Calculated properties

| Compound | Symmetry | System | Theory | Remark | Result |
|---|---|---|---|---|---|
| CoRhAs2 | P21/m | - | DFT (PBEsol) | - | volume per atom 14 Å³/atom |
| Br1 Cl2 I1 Pt1 Rb2 | Amm2, #38 | - | M08-SO | - | calculated lowest direct bandgap 5.067 eV |
| Bi1 Lu4 P3 | Pm-3m, #221 | - | SOGGA11 | - | Hill-averaged shear modulus GH 54.15 GPa; polycrystalline Young's modulus (Hill) 131.8 GPa; single-crystal elastic constant C11 187.8 GPa; single-crystal elastic constant C12 22.58 GPa; single-crystal elastic constant C44 40.55 GPa; Voigt-Reuss-Hill Poisson ratio ν_VRH 0.217 |
| D022 VPt3 | I4/mmm | -3% uniaxial strain along [001], other dimensions held | DFT (r2SCAN) | - | mean nearest-neighbor separation 2.723 angstrom; shortest bond length from Pt to its first coordination sphere 2.723 angstrom; longest Pt bond length in the first coordination shell 2.732 angstrom |
| C7 Si4 Ti3 | R3m, #160 | under biaxial strain of +2.4% in the (0001) plane, other dimensions fixed | TPSS | - | calculated lowest direct bandgap 1.244 eV |
| Cs1 Hg1 N3 O6 | R3, #146 | - | AM05 | - | conduction-band effective mass 0.35 m0 |
| CuAgSc2S3Te | Cm | - | DFT (r2SCAN) | - | reciprocal of the direction-averaged inverse hole effective mass 0.860 m0 |
| Al2 C2 Ta1 | P63/mmc, #194 | - | DFT-LDA | doubtful: it includes the strain energy of another functional's geometry | ΔEf -0.2 eV per atom |
| Na2 O3 Pt1 | C2/m, #12 | - | DFT (PBEsol) | - | density 7.109 g/cm³; mean nearest-neighbor separation 2.130 angstrom; unit-cell edge length a 5.447 angstrom; unit-cell parameter b 9.432 angstrom; unit cell dimension c 5.571 angstrom; β (conventional cell) 109.3 ° |
| Ba2SbBr | R-3m | - | hybrid DFT (HSE06) | - | density 4.607 g/cm³; mean nearest-neighbor separation 3.459 angstrom; unit-cell edge length a 5.011 angstrom; average nearest-neighbor distance at the 6-coordinate Sb site 3.413 angstrom |
| Al1 As2 In3 Sb2 | P-4m2, #115 | +2.4% uniaxial deformation along [100] | DFT (r2SCAN) | - | volume per atom 30 Å³/atom |
| B1 La1 Pt3 | P4mm, #99 | - | DFT (PBEsol) | - | ΔEf -0.9 eV per atom |